formula, space group, system, method, remark, result
LiCo4GaO8, P213, -, r2SCAN+U, -, mean atomic volume 9.2 Å3/atom
CsTaW2N6, I4_1/a, (100) surface, r²SCAN, perhaps lowered by a distortion, γ_surf 0.85 J/m2